DFT results

MoNb6 (#12) was studied in DFT (r2SCAN), where its ε″ (interband, 0.5 eV) equals 93, its ε″ (interband, 0.75 eV) equals 35, its ε″ (interband, 1 eV) equals 19, its ε″ (interband, 1.25 eV) equals 17, its ε″ (interband, 1.5 eV) equals 19 and its ε″ (interband, 2 eV) equals 23. Within DFT (r2SCAN), Au5Ag2Pd5 (#12) is found to have a C44 of 63.6 GPa, a C55 of 51.0 GPa, a C66 of 63.9 GPa, a C15 of 4.8 GPa, a C25 of -2.1 GPa and a C35 of 7.7 GPa. Within r2SCAN+rVV10, HgK3Cs3Cl8 (#166) is found to have a conduction-band effective mass of 0.87 m₀. Mn2TlRb3Br9 (#164) was studied in r2SCAN+U+rVV10, where its average Bader volume per Rb atom equals 31.5 Å^3, its average Bader volume per Tl atom equals 23.1 Å^3, its average Bader volume per Mn atom equals 11.8 Å^3 and its average Bader volume per Br atom equals 38.5 Å^3.